Calculated properties

Co5P3Y (Cmcm) / DFT (r2SCAN) / volume: 12.6 Å³/atom
CH6O8P2Pu (P21/c) / r2SCAN+rVV10 / energy of formation: -1.76 eV/atom
HfMnSe5Sr2 (Cmc21) / r2SCAN+rVV10 / largest spin moment within a sphere: 4.12 μB / best other order less best altermagnet: -44 meV per magnetic atom
La3YAu4 (P4/mmm) / DFT (r2SCAN) / width of hyperbolic range: 0.00 eV / mean interband ε2 from 800 to 2500 nm: 27
CoFeGaTi (F-43m) / DFT (r2SCAN) / electrons per atom (filled shells, Ga 4s): 1.2 / band centre from the valence band top (filled shells, Ga 4s): -7.93 eV / electrons per atom (filled shells, Ga 4p): 2.7 / band centre from the valence band top (filled shells, Ga 4p): -3.85 eV
O6PdRb2Tl2 (C2/m) / DFT (r2SCAN) / energy of formation: -1.01 eV/atom
MgAgSb (F-43m) / r2SCAN+rVV10 / interband ε2 (0.5 eV): 0.38 / interband ε2 (0.75 eV): 4.6 / interband ε2 (1 eV): 6.2 / interband ε2 (1.25 eV): 7.2 / interband ε2 (1.5 eV): 8.3 / interband ε2 (2 eV): 11
CrCsP2S4Se3 (C2) / r2SCAN+rVV10 / Neel temperature: 5.5 K / mean field temperature: 18 K / Curie Weiss temperature: -26 K / magnon bandwidth: 3.7 meV / fastest magnon speed: 2.7 km/s
C12H14N2 (P21) / r2SCAN+rVV10 / mean Bader charge (C): 0.05 e / mean Bader charge (H): 0.07 e / mean Bader charge (N): -0.84 e
Br2ILa2N (C2/m) / r2SCAN+rVV10 / mean Bader basin volume (La): 21.5 Å³ / mean Bader basin volume (N): 19.0 Å³ / mean Bader basin volume (I): 47.9 Å³ / mean Bader basin volume (Br): 34.6 Å³
Mg2MoPt9 (P4/mmm) / DFT (r2SCAN) / sizes of spin moments (with spin-orbit coupling, Mo): 0.40 μB / net spin moment (with spin-orbit coupling): 0.43 μB per formula unit
C10H14CuO4 (P21/c) / r2SCAN+rVV10 / energy above hull: 165 meV/atom / cohesive energy: 4.66 eV/atom / density: 1.75 g/cm³